r²SCAN predicts that BaZnAl3 (#107) has a compression modulus of 55 GPa. r²SCAN gives Cs2LiLuI6 (#225) a compression modulus of 16 GPa. r²SCAN predicts that WH2 (#225) has a compression modulus of 248 GPa.